{"compound": "N-for-O substitution with extra H near the interface of a-SiO₂ capping a-InGaZnO₄ (model 2)", "system": "1.8 Å into the a-SiO₂ from interface 1", "method": "HISS", "remark": "one site in one model; shallow levels aren't counted; the passivant doesn't stay bonded at the defect", "stable charge state at the a-InGaZnO₄ VBM [e]": 3, "stable charge state at the CBM of amorphous InGaZnO₄ [e]": 0.00}
{"compound": "H loss from cyclo[C(CH)CCCCHCH]* to the surface, giving cyclo[C(C)CCCCHCH]* + H*, on Ru(10-15)", "method": "r2SCAN+rVV10//rev-vdW-DF2", "remark": "the same calculation in rev-vdW-DF2 missed its lab check", "forward activation barrier from the adsorbed reactant [eV]": 0.75}
{"compound": "Σ83 (735)[11-2] symmetric tilt grain boundary in bcc Mo", "method": "r²SCAN", "largest interstitial void radius, measured to the nearest nucleus [angstrom]": 2.18}
{"compound": "GaN(10-10) surface with one OH on every surface Ga atom and one H on every surface N atom", "system": "etch step *Ga + *OH + HI(g) → *Ga-I + H2O(g) (HI turning OH into H2O), simulation box with 0.99 nm² in-plane area", "method": "r2SCAN+rVV10", "E_HOMO (slab, before reaction, vs. vacuum) [eV]": -6.52, "pre-reaction lowest unoccupied energy level of the slab with respect to vacuum [eV]": -3.64, "highest occupied orbital energy ε_HOMO of the slab relative to E_vac (post-step, any volatile product removed) [eV]": -6.75, "E_LUMO − E_vac of the slab (after the step, any gaseous product desorbed) [eV]": -3.86}
{"compound": "dissociative electron capture by gaseous RuF₃ to give RuF₂⁻ and atomic fluorine", "method": "ωB97M-V//ωB97X-D3(BJ)", "remark": "not checked against measurements", "reaction threshold energy from thermochemistry at 0 K [eV]": 1.18}
{"compound": "H-terminated Ge(111) with one H per top-layer Ge atom", "system": "reaction Ge-H* + HfCl4 → Ge-HfCl3* + HCl (ligand exchange on a hydrogen-ended surface), slab model with a 1.25 nm² lateral cell", "method": "transition-state theory on rev-vdW-DF2//r2SCAN+rVV10", "remark": "not checked against measurements", "log rate (base 10, s⁻¹ per free site) with the gas at 1 Torr as the initial state, at 100 °C": -16.7, "log rate (base 10, s⁻¹ per free site) with the gas at 1 Torr as the initial state, at 200 °C": -12.9, "log rate (base 10, s⁻¹ per free site) with the gas at 1 Torr as the initial state, at 300 °C": -10.3, "log rate (base 10, s⁻¹ per free site) with the gas at 1 Torr as the initial state, at 400 °C": -8.5, "common logarithm of the rate constant in s⁻¹ for the adsorbed reactant to cross the barrier at 100 °C": -9.5, "common logarithm of the rate constant in s⁻¹ for the adsorbed reactant to cross the barrier at 200 °C": -4.8}
{"compound": "a-InGaZnO₄ (cooling rate 270 K/ps)", "system": "O atom (bonded to 2 In and 1 Ga; 3.01 Å from the defect) at an O vacancy holding two H (charge 0; as two H on metals; the missing O was bonded to 2 In, 1 Ga and 1 Zn; nearest metals Ga at 1.8 Å, In at 2.2 Å, In at 2.3 Å, Zn at 2.3 Å and In at 3.6 Å)", "method": "r²SCAN", "remark": "such values missed their lab check; a learned potential made the glass", "NQCC C_Q for ¹⁷O [MHz]": 4.72, "electric field gradient asymmetry parameter": 0.75}
{"compound": "alpha-GeTe", "space_group": "R3m", "system": "Au on Ge's site, with chemical potentials relative to the elements of 0 eV for Au and 0 eV for Ge", "method": "r2SCAN+rVV10 with HSE06 band edges", "remark": "not checked against measurements", "formation energy (charge -1, Fermi level at VBM) [eV]": 0.42, "midgap formation energy [eV]": 0.06}
{"compound": "Ar–Cs pair (neutral atoms, isolated)", "system": "lowest state found, V(r)/(Z_1Z_2e²/4πε_0r)", "method": "scalar-relativistic r2SCAN", "remark": "not checked against measurements", "screening function χ at an internuclear separation of 1.2 Å": 0.00802, "screening function χ at an internuclear separation of 1.3 Å": 0.00621, "screening function χ at an internuclear separation of 1.4 Å": 0.00487, "screening function χ at an internuclear separation of 1.5 Å": 0.00383, "screening function χ at an internuclear separation of 1.6 Å": 0.00301, "screening function χ at an internuclear separation of 1.8 Å": 0.00185}
{"compound": "β-silicon nitride", "system": "P_N, 0 charge state, on the nitrogen site with 3 silicon neighbors between 1.73 and 1.74 Å", "method": "r²SCAN", "average Bader charge of 2 Si atoms 3.4 Å from the defect center [e]": 3.08, "average Bader charge of 2 Si atoms 4.2 Å from the defect center [e]": 3.09, "net Bader charge of one nitrogen atom located 4.8 Å from the centre of the defect [e]": -2.31}
{"compound": "IrAl", "space_group": "Pm-3m", "system": "free-standing 0.96 nm diameter [100] nanowire, 16-atom Al₈Ir₈ repeat unit", "method": "r²SCAN", "average relaxation-induced bond strain with respect to the ideal as-cut geometry [%]": -1.2, "maximum wire width measured from nucleus to nucleus [angstrom]": 8.5}
{"compound": "gaseous RuOF3", "method": "ωB97M-V//ωB97X-D3(BJ)", "ground-state spin multiplicity": 2}
{"compound": "CH₃OH on the Si-terminated (10-12) surface of NbSi₂", "method": "optB88-vdW//rev-vdW-DF2", "remark": "the same calculation in rev-vdW-DF2 missed its lab check", "adsorption energy E_ads (negative = bound) [eV]": -0.63, "formation energy E_f with respect to gaseous CH₄, H₂O and H₂ [eV]": 0.52}
{"compound": "HCl adsorbed on Al/Sc-terminated Al3Sc(111)", "method": "detailed balance with unit sticking on optB88-vdW//rev-vdW-DF2", "remark": "the same calculation in rev-vdW-DF2 missed its lab check on binding energies; some starts fell apart, so it may be short-lived", "log₁₀ of the desorption rate coefficient in s⁻¹ at 200 °C": 9.8, "log₁₀ of the desorption rate coefficient in s⁻¹ at 300 °C": 10.4, "log₁₀ of the desorption rate coefficient in s⁻¹ at 400 °C": 10.8}
{"compound": "Ru₂Al₃", "space_group": "I4/mmm", "system": "F trapped at a vacancy of Al, most stable of the nonequivalent Al vacancy sites", "method": "PBEsol on rescaled r2SCAN geometries", "remark": "not checked against measurements", "log10 of the vacancy concentration per host atom required to trap 50% of the F at 100 °C": -24.1, "log10 of the vacancy concentration per host atom required to trap 50% of the F at 400 °C": -13.6, "log10 of the vacancy concentration per host atom required to trap 50% of the F at 800 °C": -8.7}
{"compound": "C₂H₆(ads) → C₂H₅(ads) + H(ads) on RhAl(110) with mixed Al/Rh termination", "method": "rev-vdW-DF2", "remark": "not checked against measurements", "reaction energy at infinite separation of the adsorbed species [eV]": 0.31}
{"compound": "TaC", "space_group": "Fm-3m", "system": "dissolved Ag, rich limits set by the pure elements or spontaneous vacancies, ignoring other compounds", "method": "PBEsol on r2SCAN geometries", "remark": "not checked against measurements", "equilibrium activation energy for diffusion by the interstitial mechanism, relative to its most stable site (Ta-rich limit) [eV]": 8.49, "equilibrium activation energy for diffusion by the interstitial mechanism, relative to its most stable site (C-rich limit) [eV]": 8.92}
{"compound": "MgO (magnesia)", "space_group": "Fm-3m", "system": "(111)[11-2] shear loading, all other σ_ij = 0", "method": "r²SCAN", "min. phonon freq. (14% shear strain, small-supercell q-points, excl. Γ acoustic modes, imaginary if < 0) [THz]": 5.75, "min. phonon freq. (17.5% shear strain, small-supercell q-points, excl. Γ acoustic modes, imaginary if < 0) [THz]": 4.59}
{"compound": "α-cristobalite SiO2(101) with 4.9 single silanols per nm²", "system": "C atom (in C7H11HfO2; bonded to 3 H and O) of the adsorbed product of the step O-Hf(MeCp)2(OMe)* + H2O → O-Hf(MeCp)(OH)(OMe)* + MeCpH (earlier: Hf(MeCp)2Me(OMe) binds at O-H and loses Me as CH4), coverage 0.61 per nm²", "method": "r2SCAN ΔSCF on r2SCAN+rVV10 geometries", "remark": "not checked against measurements; the product may have lower forms", "core-level C 1s binding-energy shift (relative to C bonded to 3 H and O in gaseous Hf(MeCp)2Me(OMe)) [eV]": 0.28, "initial-state part of the C 1s shift (relative to C bonded to 3 H and O in gaseous Hf(MeCp)2Me(OMe)) [eV]": 0.72, "final-state (screening) part of the C 1s shift (relative to C bonded to 3 H and O in gaseous Hf(MeCp)2Me(OMe)) [eV]": -0.44}
{"compound": "gas-phase dissociative electron attachment e⁻ + BH2(iPr) → BH2⁻ + iPr", "method": "r2SCAN-D4//ωB97X-D3(BJ)", "remark": "not checked against measurements; a ground state's spin is unsure", "reaction threshold energy from thermochemistry at 0 K [eV]": 3.33}
{"compound": "tetragonal (P42/nmc) HfO2 with Fe on 18.8% of the cation sites and compensating vacancies on 4.69% of the O sites", "system": "stress-free, one quasi-random Hf26Fe6O61 cell", "method": "r2SCAN+rVV10", "remark": "the tetragonal cell is distorted, and is tetragonal only on average", "crystal density [g cm⁻³]": 9.518, "effective polar phonon frequency [1/cm]": 254}
{"compound": "H-terminated Si(111) with one H per top-layer Si atom", "system": "etch step (*Si)SiH2(OH) → *Si(OH) + SiH2(g) (SiH2 leaving), periodic surface cell, 1.15 nm² in area", "method": "r2SCAN+rVV10", "remark": "a structure isn't fully relaxed", "d_Si-O (new bond, product) [angstrom]": 1.66}
{"compound": "bilayer of H-WSTe (S-W-Te from the bottom) on MoSe2 in AbA BcB stacking", "system": "stacking listed bottom to top, anions in uppercase, layers strained to a common in-plane lattice constant", "method": "rev-vdW-DF2", "remark": "not checked against measurements", "electrostatic potential jump from the vacuum below to the vacuum above [mV]": 1297.5, "wavenumber of the rigid-layer shear mode [1/cm]": 17.9, "interlayer breathing mode frequency in the rigid-layer approximation [1/cm]": 28.8}
{"compound": "SiF2 adsorbed on bare C54-TiSi2(001)", "system": "coverage 0.64 per nm², intact", "method": "rev-vdW-DF2", "remark": "may include a relaxation of the slab itself; the thin slab distorts; the surface is metastable, as it has a lower form; a bond of the surface opens", "d_min(F_ads-Ti_surf) [angstrom]": 2.15}
{"compound": "bare Cu(111)", "system": "ordered monolayer of the sulfonic acid C6H6O3S (R-SO3H → RSO3* + ½ H2, R = phenyl), 4.55 molecules per nm², 2 per cell", "method": "rev-vdW-DF2", "remark": "this kind of calculation missed its lab check; such tilts were far too large", "mean chain tilt from the substrate normal [°]": 2.5}
{"compound": "atomic C adsorbed on Si-terminated ZrSi2(021) (axes c < a < b)", "method": "rev-vdW-DF2", "net atoms-in-molecules (AIM) charge of the adsorbate [e]": -2.25, "work function shift on adsorption at 1 adsorbate per 0.92 nm² [eV]": -0.11, "ω_max of the adsorbate (harmonic) [1/cm]": 848}
{"compound": "bare (100) face of TiN", "system": "reaction [C4H9S]* + RuO4 → [C4H9S]ORuO3* at a full inhibitor layer of butanethiol (bound by BuSH → C4H9S* + ½ H2; 5.6 per nm²), 1.78 nm² of surface per supercell", "method": "r2SCAN+rVV10", "remark": "not checked against measurements; other bonds change too; the reference layer relaxed to a lower form", "ΔE, separated reactants → adsorbed products [eV]": -2.77}
{"compound": "gas-phase ion-pair formation e⁻ + Ta(NtBu)(OH)3 → Ta(OH)3⁺ + NtBu⁻ + e⁻", "method": "ωB97M-V//ωB97X-D3(BJ)", "remark": "not checked against measurements", "reaction threshold energy from thermochemistry at 0 K [eV]": 11.81}
{"compound": "the gas-phase reaction In(OMe)3 + HF → InF(OMe)2 + MeOH", "method": "PBE0-D3(BJ)", "remark": "not checked against measurements", "enthalpy of reaction at 298 K [kJ mol⁻¹]": -35.8, "entropy of reaction at 298 K and 1 bar [J/(mol K)]": 40}
{"compound": "gaseous MoCl3(OiPr)⁺", "system": "doublet, cation of: trichloro(isopropoxo)molybdenum", "method": "ωB97X-D3(BJ)", "highest Cl Hirshfeld spin population": 0.10, "Hirshfeld spin population (N_α − N_β) of the iPrO moiety": 0.03}
{"compound": "amorphous SiOₓ with x = 1.5 (modelled as Si44O66)", "system": "reaction Si-Si + NH3 → Si-NH2 + H-Si of one molecule with one Si-Si bond, at one 2.33 Å bond picked as typical, with the attacked Si bonded to 3 O and 1 Si, and the leaving Si to 1 O and 3 Si at angles of 104°, 108° and 114° to the bond", "method": "transition-state theory on r2SCAN+rVV10", "remark": "not checked against measurements; the glass is a bond-switching model; other bonds change too; the highest of 2 saddles; includes the molecule's move from another atom, where it may react more easily; no tunnelling or back reaction", "log10(A/s⁻¹) at 25 °C (ZPE term included in A)": 15.7, "decadic logarithm of the rate coefficient in s⁻¹ for a molecule in the site neighbouring the bond at 400 °C": -6.0, "log10(A/s⁻¹) at 400 °C (ZPE term included in A)": 14.1, "decadic logarithm of the rate coefficient in s⁻¹ for a molecule in the site neighbouring the bond at 900 °C": 2.1, "log10(A/s⁻¹) at 900 °C (ZPE term included in A)": 13.7}
{"compound": "TiNiGe", "space_group": "Pnma", "system": "after r2SCAN structural relaxation, unit cell with b < a < c", "method": "PBEsol + Boltzmann transport with a constant mean free path", "remark": "the same calculation in r2SCAN missed its lab check; so anisotropic that a polycrystal's value can lie far from the mean", "weak-field ordinary Hall coefficient at 295 K with the magnetic field along the a axis [×10⁻¹⁰ m³/C]": -136, "ordinary low-field Hall coefficient R_H for B ∥ b at 295 K (negative for electrons) [×10⁻¹⁰ m³/C]": 46.1, "ordinary weak-field Hall coefficient at 295 K with the field along the c axis (negative for electron-like carriers) [×10⁻¹⁰ m³/C]": 60.3, "direction-averaged ordinary low-field Hall coefficient R_H at 295 K (negative for electrons) [×10⁻¹⁰ m³/C]": -9.70}